[WC] WAg [Cmme], (010) surface, 8.9 Å film: density of states within about 0.2 eV of the Fermi level = 0.527 states/eV per atom
[hybrid DFT (HSE06)] ScCuGe [P-62m], (10-10) surface, 22.3 Å film: density of states within about 0.2 eV of the Fermi level = 0.113 states/eV per atom
[r²SCAN+D3(BJ)] IrO2 [P42/mnm], (101) surface, 5.2 Å film: density of states within about 0.2 eV of the Fermi level = 0.541 states/eV per atom
[DFT (PBEsol)] TiCoNi2Si2 [No. 11], (100) surface plane, 11.4 Å film: density of states within about 0.2 eV of the Fermi level = 0.786 states/eV per atom
[BEEF-vdW] BaNiSi [No. 64], (001) surface plane, 11.3 Å film: density of states within about 0.2 eV of the Fermi level = 0.849 states/eV per atom
[rev-vdW-DF2] Y2Pd2Cu3 [No. 12], (110) surface plane, 7.7 Å film: density of states within about 0.2 eV of the Fermi level = 0.581 states/eV per atom
[DFT (PBEsol)] MgHf2S4 [No. 12], (001) surface plane, 16.4 Å film: density of states within about 0.2 eV of the Fermi level = 0.329 states/eV per atom
[DFT (PBEsol)] CaNbRh2 [No. 123], (110) surface plane, 6.7 Å film: density of states within about 0.2 eV of the Fermi level = 0.914 states/eV per atom
[MGGAC] Y2ZrZn3 [No. 164], (10-10) surface plane, 4.2 Å film: density of states within about 0.2 eV of the Fermi level = 1.113 states/eV per atom
[r²SCAN+rVV10] Mg2ZrRh [No. 99], (110) surface plane, 9.2 Å film: density of states within about 0.2 eV of the Fermi level = 0.691 states/eV per atom
[optPBE-vdW] PtNi5 [No. 123], (110) surface plane, 7.3 Å film: density of states within about 0.2 eV of the Fermi level = 1.738 states/eV per atom, spin polarisation near the Fermi level = -73.10 %, largest spin moment on one atom = 0.693 μB
[DFT (PBEsol)] Zr2TaGe6 [No. 21]: density of states within about 0.2 eV of the Fermi level = 0.291 states/eV per atom, shear modulus (Hill average) = 104.3 GPa, Young's modulus (Hill average) = 250.0 GPa, Poisson's ratio (Hill average) = 0.198, longitudinal speed of sound in a polycrystal = 5.643 km/s, transverse speed of sound in a polycrystal = 3.462 km/s
[DFT (r2SCAN)] Ir3Pt [R-3m], (11-20) surface, 5.5 Å film: density of states within about 0.2 eV of the Fermi level = 1.531 states/eV per atom
[DFT (LDA)] NbPd2Al3 [P4/mmm]: density of states within about 0.2 eV of the Fermi level = 0.333 states/eV per atom
[HISS] La3AuZn2 [No. 123], (110) surface plane, 7.9 Å film (remark: doubtful): density of states within about 0.2 eV of the Fermi level = 0.848 states/eV per atom
[GAM] Ta4TiC5 [No. 71], (001) surface plane, 7.8 Å film: density of states within about 0.2 eV of the Fermi level = 0.354 states/eV per atom
[r²SCAN+SOC] LaRuGe3 [No. 107], (100) surface plane, 4.4 Å film: density of states within about 0.2 eV of the Fermi level = 0.511 states/eV per atom
[HSE06+D3(BJ)] AgSeO3 [No. 11], nanosheet, 2 layers: density of states within about 0.2 eV of the Fermi level = 0.319 states/eV per atom
[DFT (PBEsol)] Y2Cu2GeSn [No. 156], (11-20) surface plane, 8.7 Å film (remark: doubtful): density of states within about 0.2 eV of the Fermi level = 0.384 states/eV per atom
[HISS+SOC] Ta2RuPt [No. 12], (001) surface plane, 9.7 Å film: density of states within about 0.2 eV of the Fermi level = 0.487 states/eV per atom
[DFT (LDA)] Au2Cu, (001) film, about 11 Å thick (remark: doubtful): density of states within about 0.2 eV of the Fermi level = 0.264 states/eV per atom
[SOGGA] TiCoAgAl [No. 99], (110) surface plane, 8.0 Å film: density of states within about 0.2 eV of the Fermi level = 0.760 states/eV per atom
[HISS] Zr3Fe2Ir [P4/mmm], (110) surface, 4.5 Å film: density of states within about 0.2 eV of the Fermi level = 0.432 states/eV per atom, spin polarisation near the Fermi level = 4.92 %, largest spin moment on one atom = 3.024 μB
[optB88-vdW] V5Ir4Pt [No. 123]: density of states within about 0.2 eV of the Fermi level = 1.066 states/eV per atom